{"compound": "gas-phase reaction SiF(CH3)3 → Si(CH2)(CH3)2 + HF", "method": "r2SCAN-D4//PBE0-D3(BJ)", "remark": "the same calculation in ωB97M-V missed its lab check on main-group barriers; the saddle lies below the separated products", "activation enthalpy at 298 K (one step) [kJ/mol]": 331.2}
{"compound": "β-Si3N4(0001) surface with 6.0 NH2 groups and 6.0 NH groups per nm²", "system": "etch step (*N)2(*NH)ZrF + H2O(g) → (*N)2ZrF(OH)···*NH2 (H2O adding across the Zr-N back bond (to *NH); Zr in place of the reacting Si atom; the site also has a dative bond to *NH), 1.50 nm² supercell", "method": "rev-vdW-DF2//r2SCAN+rVV10", "remark": "not checked against measurements", "adsorption energy before reaction (negative if bound) [eV]": -0.66, "reaction energy (from the separated reactants to the product) [eV]": -0.97}
{"compound": "Ca3Au", "space_group": "Pnma", "system": "r2SCAN structure, axes c < a < b", "method": "r2SCAN+SOC + Boltzmann transport with a constant relaxation time", "remark": "the same calculation in r2SCAN missed its lab check on Hall coefficients for a constant mean free path; a component's sign depends on the scattering that is assumed", "ordinary weak-field Hall coefficient at 295 K (negative if electron-like) (field along a) [×10⁻¹⁰ m³/C]": 2.77, "ordinary weak-field Hall coefficient at 295 K (negative if electron-like) (field along b) [×10⁻¹⁰ m³/C]": 5.92, "ordinary weak-field Hall coefficient at 295 K (negative if electron-like) (field along c) [×10⁻¹⁰ m³/C]": 9.12, "ordinary weak-field Hall coefficient at 295 K (negative if electron-like) (averaged over directions) [×10⁻¹⁰ m³/C]": 5.94}
{"compound": "rocksalt MgO with 4 Mg replaced by Be in a supercell of 16 formula units", "system": "1 SQS cell, sp. gr. P1, (001) epi film fully strained on TiN", "method": "HSE06 on r2SCAN+rVV10 geometries", "remark": "not checked against measurements", "calculated band gap [eV]": 6.34}
{"compound": "Pca2₁ ZrO2 with 6.25% Ti on the cation sites", "system": "Zr30Ti2O64 SQS supercell, one configuration, matched to the polar phase's (001) plane at -1% biaxial strain, own lowest-energy orientation", "method": "r2SCAN+rVV10", "effective coordination number of Ti": 6.1, "mean bond length of Ti [Å]": 2.019, "effective coordination number of Zr": 6.8, "mean bond length of Zr [Å]": 2.137, "effective coordination number of O": 3.4, "mean bond length of O [Å]": 2.126}
{"compound": "α-quartz SiO2(0001) with a geminal silanol density of 9.7 nm⁻², after 6.3 nm⁻² of surface OH was swapped for Cl", "system": "surface unit cell of 1.44 nm²", "method": "r2SCAN+rVV10", "mean Bader charge before the modification (surface Si bonded to 1 Cl of the added atoms) [e]": 3.35, "mean Bader charge after the modification (surface Si bonded to 1 Cl of the added atoms) [e]": 3.29, "mean length of the intact back bonds to O before the modification (surface Si bonded to 1 Cl of the added atoms) [Å]": 1.620, "mean length of the intact back bonds to O after the modification (surface Si bonded to 1 Cl of the added atoms) [Å]": 1.614}
{"compound": "amorphous In-Ga-Zn-O (In:Ga:Zn = 3:1:2)", "system": "O atom (neighbours Zn at 1.93 Å (which has 5 O), In at 2.10 Å (6 O), In at 2.16 Å (5 O), In at 2.21 Å (5 O)), quenched structure 3, no defects", "method": "r2SCAN", "remark": "not checked against measurements; a learned potential made the glass", "initial-state O 1s binding-energy shift (relative to its element's mean in the defect-free film) [eV]": -0.30}
{"compound": "individual Mo atom on the (100) surface of Pt", "method": "r2SCAN+rVV10", "remark": "the adatom is metastable, as it's lower once it enters or rearranges the surface", "distance to the nearest Pt atom (at its lowest site) [Å]": 2.44, "height above the clean surface's outermost atom (at its lowest site) [Å]": 1.45, "Bader charge (at its lowest site) [e]": 1.08, "magnitude of its Hirshfeld spin moment (at its lowest site) [μB]": 1.03}
{"compound": "elemental silicon", "space_group": "Fd-3m", "system": "Pd_i at the (111) ESF, charge state 0", "method": "r2SCAN (VASP)", "Bader charge of Pd (on the lowest site in or beside the fault) [e]": -0.6, "shortest Pd-Si distance (on the lowest site in or beside the fault) [Å]": 2.369, "Bader charge of Pd (far from the fault) [e]": -0.4, "shortest Pd-Si distance (far from the fault) [Å]": 2.455, "relaxation volume (far from the fault) [Å³]": 7.8}
{"compound": "Si(001)-(2×1)-H surface with SB steps (rebonded)", "system": "reaction H* + H* → H2(g) (recombinative desorption) at two neighbouring rebonded atoms at a step's foot (Si-H and Ge-H), surface cell area 4.73 nm²", "method": "transition-state theory on rev-vdW-DF2//r2SCAN+rVV10", "remark": "r2SCAN+rVV10 missed its lab check on barriers", "log10 of the rate constant of crossing the barrier in s⁻¹ (400 °C)": 1.8, "log10 of the rate constant of crossing the barrier in s⁻¹ (600 °C)": 4.7, "log10 of the rate constant of crossing the barrier in s⁻¹ (800 °C)": 6.5, "log10 of the rate constant of crossing the barrier in s⁻¹ (1000 °C)": 7.8}
{"compound": "Zr", "space_group": "P63/mmc", "system": "dissolved Ag", "method": "PBEsol on r2SCAN geometries", "remark": "the same calculation in r2SCAN missed its lab check", "equilibrium activation energy of diffusion as an interstitial, from its most stable site [eV]": 2.50}
{"compound": "titanium disilicide", "space_group": "Fddd", "system": "Au(Ti) defect, chemical potentials bounded by the elemental phases or spontaneous vacancy formation, competing compounds not considered", "method": "r2SCAN", "remark": "not checked against measurements", "solution energy (Ti-rich, Au from bulk Au) [eV]": 3.23, "solution energy (Si-rich, Au from bulk Au) [eV]": 1.64}
{"compound": "gas-phase dissociation AlMe3(OH2) → AlMe2(OH2) + CH3", "method": "r2SCAN-D4//ωB97X-D3(BJ)", "remark": "not checked against measurements", "bond dissociation energy at 0 K [eV]": 3.38}
{"compound": "amorphous InGaZnO4 (cooled at 3 K/ps)", "system": "Zn atom (bonded to 4 O at 1.89 to 2.02 Å), defect-free, quenched sample 7", "method": "r2SCAN with semicore states", "remark": "such values missed their lab check; a learned potential made the glass; the sign means little, as η is near 1", "quadrupole coupling C_Q of ⁶⁷Zn [MHz]": 20.0}
{"compound": "Mo adatom (single) on Mo(110), top layer Mo_3Mg in composition", "method": "transition-state theory on RPBE with r2SCAN+rVV10's prefactor", "remark": "not checked against measurements; the added element's arrangement is assumed; the prefactor is assumed, and may be tenfold off", "rate per path of exchange with a surface atom (25 °C) [s⁻¹]": 1.3e-17, "rate per path of exchange with a surface atom (100 °C) [s⁻¹]": 1.4e-11, "rate per path of exchange with a surface atom (250 °C) [s⁻¹]": 0.00010, "rate per path of exchange with a surface atom (400 °C) [s⁻¹]": 0.66}
{"compound": "splitting of RuO3(OH)* into co-products RuO3* and OH* on the (10-11) face of ruthenium", "method": "RPBE//rev-vdW-DF2", "remark": "this method puts whole depositions too far uphill; a bond is so stretched that an adsorbate may be little more than its pieces", "reaction energy (each species adsorbed separately) [eV]": 0.04}